Calculated properties

| crystal | case | theory | remark | result |
|---|---|---|---|---|
| reaction Ni(acac)* → Ni(CH3C(O)CHC(CH2)O)* + H* on Si-terminated NiSi2(111) | acac: acetylacetonate | r²SCAN+rVV10//rev-vdW-DF2 | the same calculation in rev-vdW-DF2 missed its lab check; the barrier may be far too high, as the path may not begin at the reactant's lowest pose | forward activation barrier from the adsorbed reactant 1.23 eV |
| dangling bond of Si3≡Si• type near the Si(001)/HfO2 interface | 0.7 Å into the Si from interface 2, the lower (001) face of Si against HfO2, total charge 0, reaction: Si• + NH3 → Si-NH2 + H | r²SCAN + transition-state theory with a kT/h prefactor | one path at one site in one model; the released atom ends up bonded, not free; more than one step, with one saddle converged; not checked against measurements | log10(kf/s⁻¹) with zero-point energy correction at 125 °C 1.8; log10(kf/s⁻¹) with zero-point energy correction at 400 °C 6.6; log10(k_reverse [s⁻¹]) at 125 °C, incl. ZPE -1.4; log10(k_reverse [s⁻¹]) at 400 °C, incl. ZPE 4.7 |
| monoclinic (P21/c) ZrO2 with La on 12.5% of the cation sites and compensating vacancies on 3.12% of the O sites | clamped to the polar phase's (111) plane at +2% biaxial strain, in its own lowest orientation, one quasi-random Zr28La4O62 cell | HSE06 on r²SCAN+rVV10 geometries | not checked against measurements | calculated band-gap energy (counting any defect levels) 5.13 eV |
| amorphous WO3, OH coverage 4.1 nm⁻² (native WOx model) | tetrakis(dimethylamido)hafnium adsorbed on a full inhibitor layer of trimethoxy(propyl)silane (bound by Si(nPr)(OMe)3 + H* → SiC5H13O2* + CH4O; 2.0 per nm²), 1.46 nm² slab cell, gas phase at 10 Pa | transition-state theory on optB88-vdW//r²SCAN+rVV10 | not checked against measurements; its electronic state is in doubt; may be too low, as electrons probably enter the slab's coarsely sampled conduction band; one patch of a glass that a learned potential made; the adsorbed precursor has a lower state, perhaps behind a barrier; with estimated vibrations | common logarithm of the fraction of sites occupied by the intact molecule at equilibrium at 250 °C, disregarding reactions -13.7 |
| bare W(110) slab | tetrakis(tert-butoxo)hafnium adsorbed on a full inhibitor layer of ethanol (bound by EtOH → C2H5O* + ½ H2; 6.7 per nm²), 1.48 nm² supercell | optB88-vdW//r²SCAN+rVV10 | not checked against measurements | energy change on adsorption of the intact molecule (negative if bound) -1.11 eV |
| bixbyite-In2O3(001)/a-Al2O3 heterostructure | O atom (bonded to 2 Al at 1.80 to 1.93 Å and 1 In at 2.20 Å; 0.2 Å into the amorphous Al2O3 from the interface) in a stack | hybrid DFT (HSE06) | one small model of the interface | IAO atomic charge of oxygen in the electronic ground state -0.89 e |
| one Hf atom on suspended single-layer 1H-MoSe2 with two vertically aligned Se vacancies, one per face | - | r²SCAN+rVV10 | this method missed its lab check | binding energy at the most stable site, relative to the free atom (positive = bound) 6.27 eV; transition-state energy for penetration relative to the free atom -4.08 eV; E_f at the lowest-energy site (μ_Hf = bulk Hf) 0.41 eV; transition-state energy of through-layer migration, bulk hafnium as reference 2.60 eV; energy of the most strongly bound site measured from the adatom state on the pristine sheet -3.95 eV; energy at the top of the pass-through path measured from the adatom state on the pristine monolayer -1.77 eV |
| bare W(110) versus amorphous Si3N4 with 4.3 NH2 and 4.3 NH per nm² | initial uptake of Mo(CO)6 after the inhibitor (dimethylamino)trimethylsilane (100 Pa; a layer with a one-molecule gap in each cell wherever it stays), precursor at 10 Pa | transition-state theory on optB88-vdW//r²SCAN+rVV10 (no better than guessing on published processes) | r2SCAN+rVV10 missed its lab check on sticking probabilities; first steps on ideal surfaces, not a film's selectivity; one patch of a glass that a learned potential made; the slab has a lower form; this approach missed its lab check on selectivity; uptake on W(110) may be too high | log10 of the uptake rate ratio of W(110) to Si3N4 at 150 °C 10.4; log10 of the uptake rate ratio of W(110) to Si3N4 at 250 °C 9.2; log10 of the uptake rate ratio of W(110) to Si3N4 at 350 °C 8.4 |
| free-standing wurtzite (P6_3mc) AlN(0001) slab with 6 cation layers | (2×2) surface cell of 33 Å², F⁻ added to the positive face and H⁺ to the negative face, 2 of each | r²SCAN+rVV10 | not checked against measurements | (d_1,2 − d_bulk)/d_bulk for cation planes numbered from the +P face -5.4 %; (d_2,3 − d_bulk)/d_bulk for cation planes numbered from the +P face -2.0 %; (d_3,4 − d_bulk)/d_bulk for cation planes numbered from the +P face -2.2 %; (d_4,5 − d_bulk)/d_bulk for cation planes numbered from the +P face -2.0 %; (d_5,6 − d_bulk)/d_bulk for cation planes numbered from the +P face -2.9 % |
| antipolar Hf0.5Zr0.5O2, orthorhombic, SG 61 (Pbca) | film constrained in plane to the (001) net of the polar phase, biaxially strained by 0%, own lowest-energy orientation, alloy modeled by one Hf16Zr16O64 SQS | r²SCAN+rVV10 | not checked against measurements | minimum pseudocubic lattice parameter 5.017 Å; middle pseudocubic lattice parameter 5.040 Å; largest pseudocubic lattice parameter 5.250 Å |
| hydroxyl-covered monoclinic HfO2(-111) with OH densities of 2.3 nm⁻² (terminal) and 2.3 nm⁻² (bridging) | F atom (in CHF; bonded to C) of reacted CF2 (split into CHF (with H from the slab, on O) and F (on Hf)), θ = 0.76 nm⁻² | r²SCAN ΔSCF on r²SCAN+rVV10 geometries | not checked against measurements; other products may be lower; less sure, as electrons probably drifted into a level that the hole pulls down | ΔBE(F 1s) vs. F bonded to C in CF2(g) -1.81 eV; F 1s final-state shift (screening part only) vs. C-bonded F in CF2(g) -1.73 eV |
| an isolated pair of neutral Ba and Hg atoms | lowest electronic state found, relative to the separate atoms | scalar-relativistic Hartree-Fock | not checked against measurements | pair potential V(r) at r = 0.4 Å 9326.8 eV; pair potential V(r) at r = 0.45 Å 6548.3 eV; pair potential V(r) at r = 0.5 Å 4757.3 eV; pair potential V(r) at r = 0.6 Å 2662.7 eV; pair potential V(r) at r = 0.7 Å 1546.9 eV; pair potential V(r) at r = 0.8 Å 949.1 eV |